Calculated properties

Formula  Space group  Case  Method  Remark  Result
c-In2O3  -  oxygen–tin defect pair (O_i–Sn_In), charge -1, on the In site with 6 O at 2.13 to 2.23 Å, atom: Sn with 7 O at 2.06 to 2.30 Å, part of the defect  HSE06 ΔSCF on r²SCAN geometries  such values missed their lab check, which had only other elements  core-level Sn 3d binding-energy shift (relative to Sn on In's site at charge +1) -0.90 eV
gas-phase dissociative ionization e⁻ + Ge(allyl)Me3 → Ge(allyl)Me2 + CH3⁺ + 2 e⁻  -  -  r²SCAN-D4//ωB97X-D3(BJ)  not checked against measurements  thermochemical threshold energy at 0 K 13.27 eV
orthorhombic Rh5Ge3  Pbam  relaxed using the r2SCAN functional, c the shortest axis and b the longest  DFT (r2SCAN)  -  mean Fermi velocity 2.61 ×10⁵ m/s
heavily boron-doped silicon (Fd-3m, 3.12% of sites substituted, 1.5×10²¹ cm⁻³)  -  periodically repeated neutral dopants, lattice constants fixed at the undoped r2SCAN values, no SOC  HSE06 on r²SCAN geometries  this method missed its lab check  optical effective mass of the holes 0.392 m_e; unscreened plasma energy 2.33 eV
distorted cubic TaN(100) without adsorbates  -  C atom (in C6H15NSi; bonded to 3 H and C; one of 4 alike) of reacted SiH3(NiPr2) (split into C6H16NSi (on N and Ta) and H (on Ta)), surface coverage 0.65 nm⁻²  PBEsol ΔSCF on r²SCAN+rVV10 geometries  its lab check passed, but had no case like this; the thin slab distorts; the surface is metastable, as it has a lower form; the slab is probably too thin, so it may be 0.4 eV off; other products may be lower; the hole is probably overscreened in this small cell  core-level C 1s binding energy (from the Fermi level, calibrated to one measured line) 285.67 eV
a-Si3N4 with 4.3 NH2/nm² and 4.3 NH/nm²  -  reaction [C5H7O2]* + HfCp(OMe)3 → OMe* + [C5H7O2]Hf(C5H5)(OMe)2 (HfCp(OMe)3 = (cyclopentadienyl)trimethoxohafnium) at a full inhibitor layer of acetylacetone (enol) (bound by Hacac + NH2* → C5H7O2* + NH3; 3.4 per nm²), A = 1.16 nm², P = 10 Pa  transition-state theory on ωB97M-V//r²SCAN+rVV10  not checked against measurements; from a constrained structure, not a true saddle; its edge-sharing tetrahedra may be unusually reactive; one patch of a glass that a learned potential made; the slab has a lower form; with estimated vibrations  Arrhenius activation energy of the reaction from the adsorbed state (250 °C) 4.23 eV; log10 of the rate constant of the reaction from the adsorbed state in s⁻¹ (250 °C) -31.8; log10 of the reaction probability per collision (250 °C) -42.2
reaction RuCp2* → Ru(cyclo[CCHCHCHCH])(Cp)* + H* on Ru(10-11)  -  -  harmonic transition-state theory on RPBE//rev-vdW-DF2  -  log10 of the backward rate constant in s⁻¹ (300 °C, per site at unit coverages) -10.7; log10 of the reaction probability per collision from the gas (300 °C) -9.4
gaseous GaH2Cl  -  name: chlorodihydridogallium  CCSD(T)//ωB97X-D3(BJ)  not checked against measurements  adiabatic ionization energy 10.76 eV; vertical electron affinity 0.21 eV; adiabatic electron affinity 0.70 eV; anion vertical detachment energy 1.67 eV
asymmetric Σ3 (55-1)/(117) tilt boundary about [1-10] in face-centred cubic silver  -  -  DFT (PBEsol)  the same calculation in r2SCAN missed its lab check; a lower structure may exist  grain boundary energy 0.377 J/m²
amorphous gallium zinc oxide with an atomic Ga:Zn ratio of 1:2  -  O atom (of a hydroxyl; neighbours Zn at 2.03 Å (which has 4 O), Zn at 2.12 Å (4 O), Zn at 2.13 Å (4 O); H at 0.972 Å; 0.97 Å from the defect) at interstitial H (charge +1; as a hydroxyl; nearest metals Zn at 2.5 Å, Zn at 2.5 Å, Zn at 2.5 Å, Zn at 2.9 Å and Ga at 2.9 Å)  DFT (r2SCAN)  such values missed their lab check; a learned potential made the glass  quadrupole coupling C_Q of ¹⁷O -6.11 MHz; field-gradient asymmetry η 0.44
loss of one H atom from adsorbed CH3CH2CH3 to the surface, forming CH3CH2CH2* and H*, on Si-terminated CoSi2(111)  -  -  RPBE//rev-vdW-DF2  -  energy of the transition state relative to the gas-phase reactant 1.59 eV
GaP  -  chlorine on the phosphorus site (Cl_P)  DD-RSH-CAM  -  transition level above valence band (+2/0) 1.56 eV; transition level below conduction band (+2/0) 0.76 eV
amorphous In-Ga-Zn oxide (In:Ga:Zn = 2:1:1)  -  H atom (of a hydroxyl; nearest O at 0.968 and 2.11 Å; its O has Zn at 1.96 Å (which has 4 O), In at 2.22 Å (6 O)) at interstitial H (charge -1; as a hydroxyl; nearest metals Zn at 2.4 Å, Ga at 2.9 Å, In at 2.9 Å, In at 2.9 Å and In at 3.0 Å)  DFT (r2SCAN)  such values missed their lab check, which had only other elements; a learned potential made the glass; it may ionize in a larger cell; metals trap two of the electrons, and in HSE06 such forms are almost never as stable as charge +1  quadrupole coupling C_Q of ²H 0.291 MHz; field-gradient asymmetry η 0.04
Mo_5 adsorbed on TMS-functionalized α-cristobalite SiO2(101) (2.4 O-TMS and 2.4 OH groups per nm²)  -  lowest-energy isomer identified, without surface reaction  r²SCAN+rVV10  this method missed its lab check; may include a change of the surface itself; an atom lies within the surface; rests on an intact structure that is metastable against reacting with the surface  energy per atom relative to the bulk metal 3.29 eV; binding energy per atom against free atoms (positive if bound) 2.70 eV; energy to split into adsorbed clusters of 3 and 2 atoms 4.25 eV
W-site Si at the commensurate WSi2(110)/TaN(0001) heterointerface, with tetragonal WSi2 and Ta-terminated TaN of WC type  -  Γ = 1/0.71 nm⁻² (antisite atoms), 4:9 surface-cell registry, azimuthal rotation 0.2°, TaN strained 3.1% and 2.3%  DFT (PBEsol)  the same calculation in r2SCAN missed its lab check; an idealized interface, with no sites tried inside the TaN; the conductor would break within itself first  Rice-Wang change in the work of separation per antisite atom (negative if embrittling) (antisite atom on the WSi2 fracture surface) -0.76 eV
electron-induced heterolysis Ge(NH2)2 → Ge(NH2)⁺ + NH2⁻ in the gas phase  -  -  ωB97M-V//ωB97X-D3(BJ)  not checked against measurements  thermochemical threshold energy at 0 K 9.68 eV